r2SCAN+rVV10 predicts that Ca3SbP [C2/m] has a mean Bader atomic volume of calcium of 16.1 Å3, a mean Bader atomic volume of antimony of 55.5 Å3 and a mean Bader atomic volume of phosphorus of 48.4 Å3.
DFT-r2SCAN gives PtAg4Au3 [C2/m] an imaginary dielectric function ε_2 (interband only) at 3 eV of 7.2 and an imaginary dielectric function ε_2 (interband only) at 5 eV of 4.7.
DFT-r2SCAN gives PrPt4In [F-43m] a ħω_p of 3.44 eV, a √⟨v_F²⟩ of 3.99 ×10⁵ m/s and a λ × ρ_0 of 17.5 ×10⁻¹⁶ Ω m².
DFT-r2SCAN gives Ba2YPd4Sn3 [P-4m2] a ħω_p of 3.14 eV, a √⟨v_F²⟩ of 4.33 ×10⁵ m/s, a λ × ρ_0 of 22.7 ×10⁻¹⁶ Ω m², an ω_p,min of 1.66 eV, a ħω_p (max) of 3.67 eV and a resistivity scaling figure of merit ρλ for the best axis of 16.7 ×10⁻¹⁶ Ω m².
DFT-r2SCAN predicts that LaNi2Ga [Pmmn] has an elastic constant C11 of 175 GPa, an elastic constant C12 of 47.2 GPa, an elastic constant C13 of 63.8 GPa, an elastic constant C22 of 126 GPa, an elastic constant C23 of 70.3 GPa and an elastic constant C33 of 125 GPa.
r2SCAN+U gives NaMnF3 [Pnma] an average partial charge on sodium by Bader partitioning of 0.91 e, an average partial charge on manganese by Bader partitioning of 1.64 e and an average partial charge on fluorine by Bader partitioning of -0.85 e.
DFT-r2SCAN gives Heusler Fe2TiSn [Fm-3m] a total magnetic moment per atom of 0.00 μ_B/atom.
DFT-r2SCAN gives HfAs8O18 [C2/c] a nearest-neighbour bond length d(As–O) of 1.66 Å and a nearest-neighbour bond length d(Hf–O) of 2.16 Å.
DFT-r2SCAN gives ScPd2Zn3 [P6/mmm] an average partial charge on scandium by Bader partitioning of 1.64 e, an average partial charge on palladium by Bader partitioning of -0.89 e and an average partial charge on zinc by Bader partitioning of 0.05 e.
DFT-r2SCAN predicts that K2Cu2TeO6 [C2/m] has an electron density-of-states effective mass of 16 m_0, a 300 K effective density of conduction-band states N_C of 1.6e+21 per cm³, a ΔE to next CB (same spin) of 0.08 eV, a m_h of 6.1 m_0, a m_h* (DOS) of 14 m_0 and a valence-band effective DOS at 300 K of 1.2e+21 per cm³.
DFT-r2SCAN predicts that Sc8OSe4S3 [R-3m] has an imaginary dielectric function ε_2 (interband only) at 3 eV of 3.1 and an imaginary dielectric function ε_2 (interband only) at 5 eV of 6.5.
r2SCAN+rVV10 gives C14H8Cl4K2O5 [C2/c] an effective mass of electrons in the layer plane of 3.0 m_0, an electron density-of-states effective mass of 3.6 m_0, a 300 K effective density of conduction-band states N_C of 1.7e+20 per cm³, an energy separation to the next conduction band of 0.00 eV, a m_h of 14 m_0 and an in-plane hole effective mass m*_h,∥ of 10 m_0.
DFT-r2SCAN gives LaAu3Zn2 [Cmcm] a volume per atom of 20.2 Å3/atom.
r2SCAN+U gives NaCrP2O7 [P21/c] a magnitude of the Cr quadrupole coupling constant of 1.49 MHz and a position of the highest-frequency peak in the chromium NQR spectrum of 0.753 MHz.
DFT-r2SCAN gives Mg2TiIr5Si2 [P4/mbm] an imaginary dielectric function ε_2 (interband only) at 0.5 eV of 72, an imaginary dielectric function ε_2 (interband only) at 0.75 eV of 35, an imaginary dielectric function ε_2 (interband only) at 1 eV of 21, an imaginary dielectric function ε_2 (interband only) at 1.25 eV of 17, an imaginary dielectric function ε_2 (interband only) at 1.5 eV of 16 and an imaginary dielectric function ε_2 (interband only) at 2 eV of 19.
DFT-r2SCAN predicts that Sc14HfNb [Amm2] has a per-atom electron population of the occupied Sc(3d) states of 1.8, a centre of gravity of the occupied Sc 3d states with respect to the Fermi energy of -0.93 eV, a per-atom electron population of the occupied Hf(5d) states of 3.2, a centre of gravity of the occupied Hf 5d states with respect to the Fermi energy of -1.09 eV, a per-atom electron population of the occupied Nb(4d) states of 4.5 and a centre of gravity of the occupied Nb 4d states with respect to the Fermi energy of -1.15 eV.